1. Zr3ScSb2 [P-4m2]: DFT-r2SCAN volume 22.5 Å3/atom